{"compound": "a-InGaZnO₄ at a low density of 5.53 g/cm³", "system": "O atom (bonded to 1 In, 2 Ga and 1 Zn; 3.19 Å from the defect) at an O vacancy holding one H (charge -1; as H on metal; the missing O was bonded to 1 Ga and 3 Zn; nearest metals Zn at 2.0 Å, Ga at 2.2 Å, Zn at 2.5 Å, Zn at 2.5 Å and Zn at 2.7 Å)", "method": "r2SCAN", "remark": "such values missed their lab check; a learned potential made the glass; it may ionize in a larger cell; metals trap two of the electrons, and in HSE06 such forms are almost never as stable as charge +1", "C_Q (e²qQ/h) of ¹⁷O [MHz]": -2.11, "EFG tensor asymmetry": 0.81}